DFT results

* NpMoO$_{4}$ (Cmmm, orthorhombic): r2SCAN+U abs(m$_{spin}$) on Np (SOC) 1.88 μ_B, abs(m$_{spin}$) on Mo (SOC) 1.68 μ_B, total spin moment M$_{spin}$ with spin–orbit coupling (SOC) 4.88 μB per formula unit